| formula | symmetry | lab value | functional | result |
|---|---|---|---|---|
| ScBeB | P-6m2 | - | r2SCAN+rVV10 | density 3.04 g/cm³; energy above competing phases 177 meV/atom; cohesive energy 5.17 eV/atom; states at Fermi level 0.48 per eV per atom |
| WMoO₆ | Pc, #7 | - | DFT-r2SCAN | density 5.91 g/cm³; energy above competing phases 4 meV/atom; cohesive energy 6.02 eV/atom |
| wurtz-stannite AgCd₂GaSe₄ | Pmn2₁, #31 | AgCd2GaSe4 (orthorhombic wurtzite superstructure): density 5.763 g/cm³ (calculated from lattice parameters) | r2SCAN+rVV10 | density 5.64 g/cm³; energy above competing phases 2 meV/atom; cohesive energy 3.08 eV/atom |
| NaAuSi | Imm2 | - | DFT-r2SCAN | density 7.25 g/cm³; cohesive energy 3.36 eV/atom; states at Fermi level 0.25 per eV per atom |